Simulation summary

interstitial-type C defect near the boundary of non-crystalline HfO2 on non-crystalline InGaZn4O7, 4.5 Å into the amorphous InGaZn4O7 from interface 2, bonded to 3 O at charge +4, bonded to 1 Ga + 2 O at charge +2; HISS (remark: one site in one model; the glass itself may hold the carrier; not converged with the cell's size; the same calculation in HSE06 missed its lab check); thermodynamic transition level ε(+4/+2) relative to the valence band maximum of amorphous InGaZn4O7 2.79 eV
indium phosphide (InP), defect pair of a missing indium atom and a selenium substitutional on phosphorus, charge -1, spin 1/2, about Cs symmetry, nucleus: In with 4 P at 2.55 to 2.57 Å, 2.55 Å from the atom with the most spin; HSE06; N↑ − N↓ in the atom's Voronoi cell 0.002 electrons; s-projected spin magnetization within the atom's PAW sphere -0.004 electrons; atomic p spin population ρp (PAW sphere) -0.007 electrons; atomic d spin population ρd (PAW sphere) 0.009 electrons
hydroxylated (0001) surface of hexagonal La2O3 with 10.0 OH groups per square nanometer, loss peak (mostly the O-H stretch of OH bonded to three La) in the infrared difference spectrum (after less before, reacting groups only, field normal to the surface, 20 cm-1 line width) of the step O-H* + SiMe3(NMe2) → O-SiMe3* + HNMe2, 1.2 nm² surface cell; r2SCAN+rVV10 (remark: not checked against measurements; one of several forms of this termination; the product may have lower forms); loss of infrared intensity per cell, expressed as that of a single line of equal height 7.6 km/mol
a-InGaZnO4 at a low density of 4.75 g/cm³, O atom (bonded to 1 In, 1 Ga and 2 Zn; 2.98 Å from the defect) at an O vacancy with one H 3.0 Å away (charge -1; as H on metal; the missing O was bonded to 2 In and 1 Zn; the metals nearest to the vacant site are In at 1.4 Å, In at 2.4 Å, Zn at 2.6 Å, Ga at 3.1 Å and In at 3.7 Å); r2SCAN (remark: such values missed their lab check; a learned potential made the glass; metals trap two of the electrons, and in HSE06 such forms are almost never as stable as charge +1); nuclear quadrupole coupling constant C_Q of ¹⁷O 2.26 MHz; quadrupole asymmetry parameter η 0.72
Au_i in amorphous Ru50Ti50, relaxation started from the biggest holes in the network, averaged over sites; r2SCAN (remark: a learned potential made the glass); Bader charge of Au at its equilibrium site -1.23 e; V_Bader(Au) at the energy minimum 21.2 Å³; local moment on the Au atom at its resting site 0 μB; nearest-neighbor distance of Au in the relaxed structure 2.53 angstrom
pristine Ag(111), band of the antisymmetric N-C stretch of CH3 bonded to N (mixed with the rock of CH3 bonded to N; one mode per cell) at the reacting site after the step SiMe3(NMe2) → SiMe3* + NMe2*, 1.2 nm² surface cell; r2SCAN+rVV10 (remark: such values missed their lab check in r2SCAN+rVV10; the product may have lower forms); harmonic frequency ω 1143 cm⁻¹
the second transition state in the aqueous cleavage of the In-As bond of In(OH)2(H2O)-AsH2 (a cluster model of InAs) by water, no further explicit waters, etchant at 1 mol/L, hydrolysis; at this point: In-As breaks; ωB97M-V/SMD//B3LYP-D4; Wiberg bond index of the In–As bond to the leaving group 0.17; IAO partial charge of the central In 1.58 e; q_IAO(leaving As) 0.17 e
gaseous CoH(PF3)3; r2SCAN-D4//ωB97X-D3(BJ); singlet–triplet gap (ET − ES) 40.8 kJ/mol
hafnon (HfO4Si), cobalt substitutional on hafnium, total spin moment of 5 μB in the 0 charge state and 4 μB in the -1 charge state; HISS (remark: this method missed its lab check); charge-state transition level (0/−) referenced to the VBM 1.40 eV; charge-state transition level (0/−) under the CBM 6.81 eV
Si3N4 on the polar faces of Al0.25Ga0.75N, Si atom (bonded to 4 N at 1.65 to 1.86 Å; 3.3 Å from the defect's centre; 5.1 Å into the amorphous Si3N4 from the interface at the metal face (0001) of Al0.25Ga0.75N) at interstitial H (charge +1; 4.7 Å into the amorphous Si3N4 from the interface at the N face (000-1) of Al0.25Ga0.75N) in a stack; HSE06 ΔSCF (remark: atoms' shifts narrowly missed their lab check; one small model of the interface; the frozen core made Si's shifts 12% too large in test molecules); XPS binding-energy shift of Si 2p from the same atom's defect-free value 0.39 eV
Si dangling bond back-bonded to three Si atoms near the Al2O3/Si(001) interface, 0.5 Å into the Si from interface 2, the lower (001) face of Si against Al2O3, total charge +1, reaction: Si-H → bare Si + H in a nearby bond; r2SCAN + harmonic transition-state theory (remark: one path at one site in one model; only H's modes are counted; no tunnelling; the same calculation in HSE06 missed its lab check); reverse H/D kinetic isotope effect at 125 °C 1.9; reverse H/D kinetic isotope effect at 400 °C 1.6
nickel silicide (NiSi) in Pnma, no. 62, self-supporting film (orientation (100), thickness 1.28 nm), 20 atomic layers thick, terminated on each side by Si 0.87 Å above the next Ni plane before relaxation, ordered top-side F adsorption at 5.4×10¹⁴ atoms/cm², [001] transport at 300 K; RPBE on rescaled r2SCAN geometries (remark: not checked against measurements); conductance per unit width in the ballistic limit (Fermi energy shifted by -0.2 eV) 4.83 G₀/nm; conductance per unit width in the ballistic limit (Fermi energy shifted by -0.1 eV) 5.11 G₀/nm; conductance per unit width in the ballistic limit (Fermi energy shifted by +0.1 eV) 6.00 G₀/nm; conductance per unit width in the ballistic limit (Fermi energy shifted by +0.2 eV) 6.52 G₀/nm
Br-terminated Ge(100)-(2×1) (one Br per dimer atom), etch step (*Ge)2GeBr2 → the surface without it + GeBr2(g) (GeBr2 leaving; once the site has reacted with 1 Br2), cell area 1.28 nm²; transition-state theory on rev-vdW-DF2//r2SCAN+rVV10 (remark: r2SCAN+rVV10 missed its lab check on barriers; a lower path may exist; includes the strain of a crowded layer; one ligand starts as a bridge to another atom; other bonds change too); log10(k/s⁻¹) for barrier crossing at 25 °C 4.4; log10(k/s⁻¹) for barrier crossing at 250 °C 8.0; log10(k/s⁻¹) for barrier crossing at 600 °C 10.0
Si, interstitial chlorine atom, charge 0, spin 1/2, about C2 symmetry, nucleus: Si with 4 Si at 2.35 to 2.36 Å, 4.46 Å from the atom with the most spin, mean of 2 alike; HSE06 (remark: the cell is far too small for this state; sensitive to the k-mesh); N↑ − N↓ in the atom's Voronoi cell 0.004 electrons; s-projected spin magnetization within the atom's PAW sphere 0.002 electrons
amorphous Ga-Zn mixed oxide with a molar Ga-to-Zn ratio of 1:2, Zn atom (bonded to 4 O; 2.61 Å from the defect) at an O vacancy (charge +2; the missing O was bonded to 1 Ga and 2 Zn; nearest metals Ga at 1.9 Å, Zn at 2.6 Å, Zn at 3.0 Å, Ga at 3.0 Å and Zn at 3.6 Å); LAK on r2SCAN geometries (remark: such values missed their lab check; a learned potential made the glass); C_Q(⁶⁷Zn) -35.1 MHz
Ru–ring bond cleavage in adsorbed Ru(cyclo[C(CH2CH3)CCHCHCH]) on Ru(10-15), giving Ru* and cyclo[C(CH2CH3)CCHCHCH]*; harmonic transition-state theory on r2SCAN+rVV10//rev-vdW-DF2 (remark: the same calculation in rev-vdW-DF2 missed its lab check on barriers; an adsorbate's ring lies on the surface, and has nearly left its metal; no saddle, and the path may rise further); base-10 logarithm of the forward reaction rate constant in s⁻¹ at 200 °C 3.9; base-10 logarithm of the forward reaction rate constant in s⁻¹ at 300 °C 5.5; base-10 logarithm of the forward reaction rate constant in s⁻¹ at 400 °C 6.6
Co_i in amorphous Zr2Al2O7, q = +3, average of the lowest-energy sites of the cells; r2SCAN (remark: a learned potential made the glass); QB(Co) 1.54 e; N↑ − N↓ 2 μB
clean m-HfO2(-111), C atom (in C9H21O3Ti; bonded to 3 H and C; one of 6 alike) of the adsorbed product of the step Ti(OiPr)4 → Ti(OiPr)3* + OiPr*, surface coverage 0.76 nm⁻²; r2SCAN ΔSCF on r2SCAN+rVV10 geometries (remark: its lab check passed, but had no case like this; the product may have lower forms); C 1s BE (vs. E_vac of the adsorbate-free surface, one-point calibration to experiment) 290.16 eV
Pd3 cluster adsorbed on monolayer MoSe2, unreacted with the surface; PBEsol (remark: the same calculation in r2SCAN+rVV10 missed its lab check); energy of the heaped or upright form relative to the flat-lying form 1.68 eV
HfZrO4 in Pc, interstitial N, net spin 0 μB at charge +3 and 1 μB at charge +2, in a metastable form at charge +2; HISS (remark: the carrier changes its orbital on the way; one vibration describes it poorly; such barriers missed their lab check, and real ones can be far lower); Marcus electron-capture barrier, q = +3 0.11 eV
otherwise bare GaAs(110), reaction CH3* + H* → CH4(g) (recombinative desorption) at two bonded surface atoms (In-CH3 and As-H), 1.35 nm² supercell; rev-vdW-DF2//r2SCAN+rVV10 (remark: not checked against measurements); energy change of reaction, final state = separated products -0.50 eV; pre-desorption reaction energy (to adsorbed products) -0.65 eV; desorption energy of the gas-phase product 0.14 eV
antipolar orthorhombic (Pbca) ZrO2 with Zn on 3.12% of the cation sites and compensating vacancies on 1.56% of the O sites, clamped to the polar phase's (111) plane at 0% biaxial strain, in its own lowest orientation, one quasi-random Zr31ZnO63 cell; r2SCAN (remark: not checked against measurements); energy referenced to the polar Pca21 film -3.5 meV per formula unit
perovskite BaZrO3 with 1 In for Zr and 1 Ta for Zr in 8 formula units, lowest arrangement found, stress-free, space group P-1, pseudocubic axes a ≤ b ≤ c, single domain at 0 K and fixed strain; LDA (remark: the same calculation in r2SCAN+rVV10 missed its lab check; its symmetry isn't settled); mean zero-frequency dielectric permittivity ε(0) 48.5; static relative permittivity along the a axis 51.7; static permittivity in the b direction 44.9; total (ionic + electronic) dielectric constant in the c direction 48.9
tantalum nitride (TaN) in Fm-3m, no. 225, self-supporting film (orientation (111), thickness 1.14 nm), 9 atomic layers, Ta-terminated on both sides, T = 300 K, transport along [1-21]; PBEsol + non-self-consistent spin-orbit coupling on rescaled r2SCAN geometries (remark: not checked against measurements); conductance per unit width in the ballistic limit (Fermi energy shifted by -0.2 eV) 11.7 G₀/nm; conductance per unit width in the ballistic limit (Fermi energy shifted by -0.1 eV) 12.8 G₀/nm; conductance per unit width in the ballistic limit (Fermi energy shifted by +0.1 eV) 13.3 G₀/nm; conductance per unit width in the ballistic limit (Fermi energy shifted by +0.2 eV) 14.0 G₀/nm
polar orthorhombic (Pca21) HfO2 with La on 12.5% of the cation sites and compensating vacancies on 3.12% of the O sites, with the dopants filling adjacent cation planes in turn, normal to the polar phase's c axis, stress-free, Hf28La4O62 cell, uniform polarization reversal through the tetragonal structure; PBEsol (remark: the same calculation in r2SCAN+rVV10 missed its lab check; the polar phase is strongly distorted; the tetragonal structure is no minimum here, so the path may pass by others; real films switch at far lower fields); ideal coercive field from the steepest point of the switching energy profile, forward 20.9 MV/cm; theoretical intrinsic coercivity from the steepest slope of the polarization-reversal path, backward 6.6 MV/cm
AlHCl* → AlH* + Cl* over the clean Al-terminated D023-ZrAl3(110) surface; r2SCAN+rVV10//rev-vdW-DF2 (remark: the same calculation in rev-vdW-DF2 missed its lab check); ETS − EIS, with the adsorbed reactant as initial state 0.30 eV
quartz (O2Si) in P3_221, no. 154, defect pair of an interstitial hydrogen atom and a missing oxygen atom, total spin moment of 0 μB in the +3 charge state and 1 μB in the +2 charge state; HISS (remark: one charge is never the lowest (negative U); the pair isn't bound at some charges; an unsure charge correction; such values missed their lab check); vertical emission energy for radiative electron capture at charge state +3 2.39 eV; vertical electron photoionization energy of the defect in charge state +2 7.24 eV; vertical emission energy for radiative hole capture at charge state +2 1.73 eV; vertical photoionization energy for hole emission from charge state +3 6.58 eV
polar o-Hf0.5Zr0.5O2 with 6.25% of the cations replaced by Lu and 1.56% of the O sites left vacant as compensation, (111)-oriented film at +2% epitaxial strain, biaxial, one Hf15Zr15Lu2O63 special quasirandom structure, uniform switching in which polar layers become spacers and vice versa; LDA (remark: the same calculation in r2SCAN+rVV10 missed its lab check; real films switch at far lower fields); ideal coercive field from the steepest point of the switching energy profile, forward 7.5 MV/cm; theoretical intrinsic coercivity from the steepest slope of the polarization-reversal path, backward 6.5 MV/cm
gaseous NbCl5(SMe2), name: pentachloro(dimethyl sulfide)niobium; binary-encounter-Bethe (BEB) theory on G0W0 levels//ωB97X-D3(BJ) (remark: not checked against measurements); electron-impact total ionization cross section (TICS) at 12 eV 0.932 Å²; electron-impact total ionization cross section (TICS) at 15 eV 5.08 Å²; electron-impact total ionization cross section (TICS) at 20 eV 13.0 Å²; electron-impact total ionization cross section (TICS) at 30 eV 23.4 Å²; electron-impact total ionization cross section (TICS) at 50 eV 31.2 Å²; electron-impact total ionization cross section (TICS) at 70 eV 32.3 Å²
gallium arsenide (GaAs), defect pair of a gallium-on-arsenic antisite and a carbon substitutional on arsenic, charge 0, spin 1/2, about Cs symmetry, nucleus: Ga with 1 Ga at 2.38 Å and 3 As at 2.45 to 2.47 Å, 2.38 Å from the atom with the most spin; HSE06 (remark: probably depends on the cell's size; rough, as it's sensitive to the k-mesh; the isotropic part lacks core polarization); gallium-69 contact hyperfine constant -73.1 MHz; ⁶⁹Ga anisotropic hyperfine parameter b (A∥ = a + 2b) -1.47 MHz
amorphous In-Ga oxide (In:Ga = 1:2), Ga atom (bonded to 5 O at 1.82 to 2.16 Å), defect-free, quenched sample 8; LAK on r2SCAN geometries (remark: such values missed their lab check; a learned potential made the glass); ⁷¹Ga quadrupole coupling constant (C_Q) -27.3 MHz
4H-CSi, interstitial silver atom, 4H polytype, charge 0, spin 1/2, about Cs symmetry, nucleus: Si with 3 C at 1.79 to 1.96 Å, 1 Ag at 2.15 Å and 3 Si at 2.44 to 2.55 Å, with the most spin; HSE06 (remark: this charge is never the stable one; the isotropic part lacks core polarization); ²⁹Si Fermi contact term -397 MHz; anisotropic ²⁹Si hyperfine constant b (A∥ = a + 2b) -45.9 MHz